Formula; Space group; Theory; Remark; Electron effective mass [m_e]
Ge3Si5; Cm; DFT-LDA; doubtful: the gap is so narrow that the bands may be inverted; 0.28